First-principles data

crystal & symmetry & case & theory & work function [eV] & experiment \\
\hline
C5HfTa4 & C2/m & (100)-oriented surface, 18.2 Å thick film & AM05 & 4.16 & - \\
CrHfN3Ti & Imm2 & (010)-oriented surface, 8.6 Å thick film & vdW-DF-cx & 3.21 & - \\
Al2C2Ca & P2/m & (110)-oriented surface, 10.0 Å thick film & r2SCAN+D3(BJ) & 3.34 & - \\
GeMnPd & - & thin (10-10)-oriented layer, approximately 10 Å thick, with Pt on the outermost Pd sites & PBEsol & 4.76 & - \\
orthorhombic NiSiTi & Pnma & (100)-oriented surface, 12.3 Å thick film & LDA & 4.90 & - \\
ThPd & Pnma & (001) surface, 11.6 Å film & r2SCAN & 2.99 & - \\
LaBi & - & (001) film, about 10 Å thick, with Y for the outermost La & HSE06 & 4.12 & - \\
HfZr4N5 & I4/m & (001) surface, 6.8 Å film & vdW-DF-C09 & 2.17 & - \\
Al2Mg & P-3m1 & (0001)-oriented surface, 14.3 Å thick film & PBEsol & 4.17 & - \\
Al2CuIr & - & thin (110)-oriented layer, approximately 8 Å thick & PBE & 4.77 & - \\
In & Im-3m & (111)-oriented surface, 7.7 Å thick film & PBEsol & 3.95 & In (I4/mmm): work function 4.09 eV (polycrystal, photoelectric effect) \\
TaTe4W & Cm & freestanding sheet, 2L & LDA & 5.11 & - \\